First-principles data

compound, system, functional, result
pristine Mo(110), "Ti atom (bonded to 4 O, and to 2 Mo of the surface) of intact adsorbed Ti(OMe)4, θ = 0.89 nm⁻²", r2SCAN on r2SCAN+rVV10 geometries, "Bader charge of Ti (ground state) 1.69 e; Bader charge of Ti (with the core hole, counting its charge) 1.32 e; adsorbate's gain of Bader electrons with the core hole (which overstates the charge transfer) 1.21"
bare TiO2 anatase (101) surface, "surface Ti atom (bonded to 5 O, and to Cl of the adsorbate; 0.8 Å below the adsorbate-free surface's top heavy atom; one of 3 alike) beside intact adsorbed HfCl4, θ = 0.86 nm⁻²", r2SCAN on r2SCAN+rVV10 geometries, Bader charge of Ti (ground state) 2.28 e; range of the initial-state Ti 2p3/2 shifts over the like atoms (highest less lowest) 0.17 eV